Task: estimate the r²SCAN result for V_O–F complex near the a-HfO2/a-InGa3Zn2O8 interface (0.7 Å into the a-InGa3Zn2O8 from interface 2) (remark: one site in one model; shallow levels aren't counted).
Answer: equilibrium charge state over the entire bandgap of amorphous InGa3Zn2O8 1 e

Task: estimate the r²SCAN result for oxygen vacancy (V_O) close to the interface between amorphous Al2O3 and amorphous InGa3Zn2O8 (4.9 Å from interface 1 in a-InGa3Zn2O8, coordinated by 1 Ga, 1 In and 1 Zn) (remark: one site in one model; shallow levels aren't counted; a lower structure may be missing).
Answer: equilibrium charge state over the entire bandgap of amorphous InGa3Zn2O8 2 e